r²SCAN gives Ba$_{2}$IClF$_{2}$ in P4mm a r2SCAN gap without SOC of 5.01 eV.

r²SCAN predicts that CsZnPO4 in P21/c has a r2SCAN gap without SOC of 4.77 eV.

r²SCAN gives KAuPSeS$_{2}$ in C2/m a r2SCAN gap without SOC of 1.68 eV.

r²SCAN predicts that C$_{8}$H$_{12}$CdCl$_{2}$N$_{6}$O$_{6}$ in P$\bar{1}$ has a r2SCAN gap without SOC of 3.17 eV.

r²SCAN gives SrAgAlF$_{6}$ in P$\bar{3}$1c a r2SCAN gap without SOC of 3.56 eV.

r²SCAN gives 3R-MoS2 in R3m a r2SCAN gap without SOC of 1.03 eV.

r²SCAN gives SrCu$_{2}$S$_{2}$ in Fddd a r2SCAN gap without SOC of 1.20 eV.

r²SCAN gives C10H12AgN3O6 in P-1 a r2SCAN gap without SOC of 2.66 eV.

r²SCAN predicts that KSb$_{4}$O$_{6}$I in P6/mmm has a r2SCAN gap without SOC of 2.86 eV.

r²SCAN gives Cs$_{2}$LiLa(BO$_{3}$)$_{2}$ in Pbcm a r2SCAN gap without SOC of 4.99 eV.

r²SCAN gives AgCdRhF$_{6}$ in P4$_{2}$nm a r2SCAN gap without SOC of 1.74 eV.

r²SCAN predicts that C$_{10}$H$_{7}$NO$_{2}$ in P$\bar{1}$ has a r2SCAN gap without SOC of 1.80 eV.

r²SCAN predicts that KReF$_{8}$ in P4/nmm has a r2SCAN gap without SOC of 2.21 eV.

r²SCAN gives RbCu$_{2}$AuS$_{2}$ in C2/m a r2SCAN gap without SOC of 1.43 eV.

r²SCAN gives CsAcSeS in R3m a r2SCAN gap without SOC of 3.06 eV.

r²SCAN predicts that Na$_{2}$TiSnCl$_{8}$ in P2/m has a r2SCAN gap without SOC of 0.42 eV.